DFT results

At the r²SCAN+rVV10 level, 4Ha-tantalum diselenide shows a Ta 5d electron count per atom (filled states) of 3.9, a Se 4p electron count per atom (filled states) of 4.3 and an occupied Se 4p band center relative to the Fermi level of -3.19 eV.
According to r2SCAN, CdZnO2 (Cm) has a bulk modulus of 133 GPa.
According to HSE06, CsBiCuBr6 (P1) has a calculated band gap of 1.58 eV.
According to r2SCAN, ScFe6Ga6 (No. 71) has a G-modulus of 72.8 GPa, a Young modulus of 185 GPa, a Poisson's coefficient ν of 0.27, a theoretical density of 7.37 g/cm^3, a hydrostatic bulk modulus of 134 GPa and a universal anisotropy index A^U of 0.46.
At the r²SCAN+rVV10 level, C18H16N6 (P21/c) shows a m*_DOS (electrons) of 8.2 m₀, a NC (300 K) of 5.9e+20 cm⁻³, an energy distance from the lowest conduction band to the next of 0.00 eV, a hole effective mass mh* of 21 m₀, a hole density-of-states effective mass of 15 m₀ and an effective density of states in the valence band at 300 K of 1.4e+21 cm⁻³.
At the r²SCAN+U+rVV10 shifted to the HSE06 gap level, RbTl2MoCl8 (No. 10) shows a refractive index extrapolated to infinite wavelength of 2.69, an ε∞ of 7.26, a refractive index at 589 nm of 2.01, a zero-frequency electronic birefringence Δn(0) of 1.028, a 589 nm birefringence of 1.406 and an absorption threshold for vertical transitions at α = 1 μm⁻¹ of 0.72 eV.
According to r²SCAN shifted to the HSE06 gap, Li3Ca2NpS6 (No. 12) has a calculated absorption onset relative to the band gap of 0.37 eV, an absorption threshold for vertical transitions at α = 10 μm⁻¹ of 2.98 eV, a direct optical absorption coefficient α at λ = 589 nm of 0.00 per μm and an ideal PCE at 0.5 μm absorber thickness (direct transitions only) of 13.9 %.
According to r2SCAN, CoRh4Zn2Sn (No. 123) has a Co atomic magnetic moment μ(Co) of 2.36 Bohr magnetons and a Rh atomic magnetic moment μ(Rh) of 0.29 Bohr magnetons.